Computed values

RPBE//rev-vdW-DF2 run on the reaction BHOH* → BH* + OH* on Mo(110) finished: intrinsic activation energy of the surface step, from the adsorbed reactant = 1.19 eV
r2SCAN+rVV10//rev-vdW-DF2 run on elementary step CH₂C* + * → CHC* + H* on Ru(0001) (remark: the same calculation in rev-vdW-DF2 missed its lab check) finished: intrinsic activation energy of the surface step, from the adsorbed reactant = 0.77 eV